DFT results

* elementary step HBr(ads) + O(ads) → OH(ads) + Br(ads) on Mo/Si-terminated tetragonal MoSi2(110): rev-vdW-DF2 (remark: not checked against measurements) ΔrE for separately adsorbed species -0.86 eV
* SiClI* → SiI* + Cl* on the Si/Ti-terminated C54-TiSi2(131) surface (lattice parameters a < b < c): optB88-vdW//rev-vdW-DF2 (remark: not checked against measurements) ΔrE for separately adsorbed species -0.58 eV
* hydrogen abstraction from N2H4* by acac*, yielding NH2NH* and Hacac*, on Ir(100), Hacac: acetylacetone (enol), acac: acetylacetonate: rev-vdW-DF2 (remark: not checked against measurements) ΔrE for separately adsorbed species -0.26 eV
* reaction AlH(MeCp)* → AlH* + (MeCp)* on Al-terminated D023-ZrAl3(110): rev-vdW-DF2 (remark: this method puts whole depositions too far uphill) ΔrE for separately adsorbed species 0.24 eV
* elementary step cyclo[C(CH2CH3)CH2CH2CH2CH]* → cyclo[C(CH2CH3)CH2CH2CHCH]* + H* on the Co/Si-terminated CoSi2(110) surface: optB88-vdW//rev-vdW-DF2 (remark: not checked against measurements) ΔrE for separately adsorbed species 0.47 eV
* HCOOH* → CHOH* + O* step on an Ru(10-15) slab with 1.2 chd per nm² already adsorbed, 1.69 nm² cell, chd: 1,3-cyclohexadiene: rev-vdW-DF2 (remark: not checked against measurements) ΔrE for separately adsorbed species -0.88 eV
* amorphous SiBCN with 8% H (modelled as Si28B24N54C8H10), reaction B-C + HBr → B-Br + H-C of one molecule with one B-C bond, at one 1.57 Å bond picked as typical, with the attacked B bonded to 2 N and 1 C, and the leaving C to 2 B and 2 Si at angles of 108°, 113° and 114° to the bond: r²SCAN+rVV10 (remark: this method missed its lab check on reaction energies; the glass is a bond-switching model; this glass's gap and easiest reactions may be those of defects) product-state energy with the free molecule plus empty glass as the zero of energy (negative = more stable) 1.67 eV
* reaction Hf(N(CH3)2)3(NH)* → Hf(HN(CH3)2)(N(CH3)2)2N* on Hf/N-terminated HfN(100): r²SCAN+rVV10//rev-vdW-DF2 (remark: this method puts whole depositions too far uphill) ΔrE for separately adsorbed species 0.80 eV
* the reaction CHC(O)CHCC* → CHCCHCC* + O* on Al/Ru-terminated RuAl(110): RPBE//rev-vdW-DF2 (remark: not checked against measurements) ΔrE for separately adsorbed species -0.88 eV
* vitreous TeO2, reaction Te-O + HF → Te-F + H-O of one molecule with one Te-O bond, one bond selected for low ETS, r = 1.89 Å, CN(attacked Te) = 4 O, CN(leaving O) = 2 Te, θ(Te–O–Te) = 107°: r²SCAN+rVV10 (remark: this method missed its lab check on reaction energies; a learned potential made the glass) product-state energy with the free molecule plus empty glass as the zero of energy (negative = more stable) -0.55 eV
* hydroxylated monoclinic HfO2(001) surface bearing 7.6 bridging OH per nm², reaction O-H* + O-GaMe2* → (O)2GaMe* + CH4 (later ligand exchange; following O-H* + GaMe3 → O-GaMe2* + CH4; the grafted Ga is bonded to two O of the surface), A_cell = 1.06 nm²: RPBE//r²SCAN+rVV10 (remark: not checked against measurements) ΔE_rxn,sep at the best site found -0.79 eV
* SiHCl3* → SiHCl2* + Cl* reaction on dmap-precovered (1.9 dmap/nm²) NiSi(111) with Ni/Si termination, 1.54 nm² cell, dmap: 1-dimethylamino-2-propoxide: rev-vdW-DF2 (remark: not checked against measurements; the layer has a lower arrangement that the search missed) ΔrE for separately adsorbed species -1.55 eV
* amorphous SiO2 with 4.1 OH per nm², reaction O-H* + O-Si(OH)3* → (O)2Si(OH)2* + H2O (condensation; following O-H* + SiCl4 → O-SiCl3* + HCl and then O-SiCl3* + H2O → O-SiCl2(OH)* + HCl and then O-SiCl2(OH)* + H2O → O-SiCl(OH)2* + HCl and then O-SiCl(OH)2* + H2O → O-Si(OH)3* + HCl; the grafted Si is bonded to one O of the surface), 1.45 nm² cell: HSE06-D3(BJ)//r²SCAN+rVV10 with a ωB97M-V cluster correction (remark: not checked against measurements; one patch of a glass that a learned potential made) ΔE_rxn (to separated products) 0.72 eV, reaction energy to the adsorbed products, before desorption 0.23 eV, E_des of the gas-phase product 0.49 eV
* bare AlN(10-10) slab, etch step SF4(g) → 2 F (each on 1 Al) + SF2 (on 1 N), with the surface's Al-N formed, and Al-N parted (SF4 breaking its S-F bond), A_cell = 0.93 nm²: HSE06-D3(BJ)//r²SCAN+rVV10 (remark: not checked against measurements; crowded by its periodic images) E(product) − E(separated reactants) -5.94 eV
* vitreous Y2O3, reaction Y-O + HBr → Y-Br + H-O of one molecule with one Y-O bond, mean value for 3 representative bonds: rev-vdW-DF2 on r²SCAN+rVV10 geometries (remark: the same calculation in r2SCAN+rVV10 missed its lab check on reaction energies; a learned potential made the glass; the search is unsure in glasses with a metal; at some sites the attacked bond doesn't fully break) product-state energy with the free molecule plus empty glass as the zero of energy (negative = more stable) -0.10 eV
* vitreous MgAl2O4, reaction Al-O + HF → Al-F + H-O of one molecule with one Al-O bond, single typical site, bond length 1.74 Å, target Al coordination: 4 O, leaving O coordination: 2 Al and 1 Mg, angles to the bond at O: 94°, 122°: rev-vdW-DF2 on r²SCAN+rVV10 geometries (remark: the same calculation in r2SCAN+rVV10 missed its lab check on reaction energies; a learned potential made the glass; other bonds change too; the search is unsure in glasses with a metal; the molecule falls apart with no barrier; the attacked bond doesn't fully break; includes a lasting rearrangement of the glass) product-state energy with the free molecule plus empty glass as the zero of energy (negative = more stable) -0.04 eV
* reaction Ta((CH3)3CN)(N(CH3)2)N* → Ta((CH3)3CN)N* + N(CH3)2* on N-terminated ε-TaN(10-11): RPBE//rev-vdW-DF2 (remark: this method puts whole depositions too far uphill) ΔrE for separately adsorbed species 0.00 eV
* loss of one O atom from adsorbed CH2CH(CH2)O to the Rh(100) surface, leaving CH2CHCH2* and O*: optB88-vdW//rev-vdW-DF2 (remark: not checked against measurements) ΔrE for separately adsorbed species -0.59 eV
* the reaction CHCHCH* → CHCHC* + H* on Si-terminated Mo5Si3(110): RPBE//rev-vdW-DF2 (remark: not checked against measurements) ΔrE for separately adsorbed species 0.24 eV
* adsorbed SiCH3 + adsorbed H → adsorbed CH4 + adsorbed Si over W(110): optB88-vdW//rev-vdW-DF2 (remark: not checked against measurements) ΔrE for separately adsorbed species 0.79 eV
* Al(N(CH3)2)2Cl* → Al(N(CH3)2)2* + Cl* step on η2-CuAl(001), Al/Cu-terminated, Miller indices for b < c < a: optB88-vdW//rev-vdW-DF2 (remark: this method puts whole depositions too far uphill) ΔrE for separately adsorbed species 0.23 eV
* the reaction TiCp2(NH)* → TiCp2* + NH* on N/Ti-terminated TiN(100): optB88-vdW//rev-vdW-DF2 (remark: this method puts whole depositions too far uphill) ΔrE for separately adsorbed species 2.11 eV
* non-crystalline SiOCN with 11 atom % H (represented by Si40O40N18C10H14), reaction Si-O + HBr → Si-Br + H-O of one molecule with one Si-O bond, one representative site, d(Si–O) = 1.64 Å, ∠Si–O–Si = 120°, attacked Si bound to 2 O + 2 C, leaving O to 2 Si: PBE0-D3(BJ) on r²SCAN+rVV10 geometries (remark: the same calculation in r2SCAN+rVV10 missed its lab check on reaction energies; the glass is a bond-switching model) product-state energy with the free molecule plus empty glass as the zero of energy (negative = more stable) 1.64 eV
* vitreous TiO2, reaction Ti-O + HBr → Ti-Br + H-O of one molecule with one Ti-O bond, representative scissile bond of 1.77 Å, attacked Ti center 6-fold coordinated by O, departing O 2-fold by Ti with a bond angle of 155°: r²SCAN on r²SCAN+rVV10 geometries (remark: the same calculation in r2SCAN+rVV10 missed its lab check on reaction energies; a learned potential made the glass; other bonds change too; the search is unsure in glasses with a metal; the molecule splits at another bond first; the attacked bond doesn't fully break) product-state energy with the free molecule plus empty glass as the zero of energy (negative = more stable) 2.20 eV
* surface reaction Ti(CH3)Cl3(ads) + AlI2(ads) → Ti(CH3)Cl2(ads) + AlClI2(ads) on Al-terminated Al3Ti(110): rev-vdW-DF2 (remark: this method puts whole depositions too far uphill) ΔrE for separately adsorbed species 0.28 eV
* SiH3N(C(CH3)(NCH3))(CH3)* → SiH2N(C(CH3)(NCH3))(CH3)* + H* step on ScSi(010) (Sc/Si termination, axes c < a < b): r²SCAN+rVV10//rev-vdW-DF2 (remark: not checked against measurements) ΔrE for separately adsorbed species -0.12 eV
* Ge(001)-(2×1) with all other surface sites capped by H, reaction F* + H* → HF(g) (recombinative desorption) at neighbouring atoms of two dimers in one row (Ge-F and Ge-H), in-plane supercell area 2.56 nm²: HSE06-D3(BJ)//r²SCAN+rVV10 with a ωB97M-V cluster correction (remark: not checked against measurements) energy of reaction to the separated products 2.09 eV, reaction energy to the adsorbed products, before desorption 1.68 eV, desorption energy of the gas-phase product 0.41 eV
* SiI3CH3* fragmentation step giving CH3* + SiI3* on a Ti5Si3(0001) slab with an Si/Ti mixed termination: r²SCAN+rVV10//rev-vdW-DF2 (remark: not checked against measurements; run without spin, with rev-vdW-DF2's change with spin added; the program warned about an electronic state) ΔrE for separately adsorbed species -2.62 eV
* reaction Ni(tmeda)Cl2* + Al(N(CH3)2)2* → Ni(tmeda)Cl* + Al(N(CH3)2)2Cl* on Al-terminated NiAl(100), tmeda: tetramethylethylenediamine: RPBE//rev-vdW-DF2 (remark: this method puts whole depositions too far uphill) ΔrE for separately adsorbed species -0.53 eV
* amorphous SrTiO3, reaction Sr-O + HF → Sr-F + H-O of one molecule with one Sr-O bond, lowest found in a search over such bonds: r²SCAN on r²SCAN+rVV10 geometries (remark: the same calculation in r2SCAN+rVV10 missed its lab check on reaction energies; a learned potential made the glass; the search is unsure in glasses with a metal; the attacked bond doesn't fully break) product-state energy with the free molecule plus empty glass as the zero of energy (negative = more stable) -2.01 eV
* vitreous As2Se3, reaction As-Se + H2 → As-H + H-Se of one molecule with one As-Se bond, mean value for 3 representative bonds: rev-vdW-DF2 on r²SCAN+rVV10 geometries (remark: the same calculation in r2SCAN+rVV10 missed its lab check on reaction energies; a learned potential made the glass; many such bonds gave no path; at some sites the attacked bond doesn't fully break) product-state energy with the free molecule plus empty glass as the zero of energy (negative = more stable) 0.61 eV
* LaF3(0001), ligand transfer F* + HI → I* + HF, which hands I to a top La atom (originally bonded to 9 F), 1.33 nm² cell: r²SCAN+rVV10 (remark: not checked against measurements; other bonds change too) energy of the separated products relative to the most strongly bound state found 0.67 eV